We ran GGA-PBEsol on GeSiO4 (space group Cmmm, orthorhombic) (ε_[100] = +2.4%, uniaxial) (remark: without LO-TO splitting) and found that its highest-frequency Γ mode without LO–TO splitting is 854 cm-1.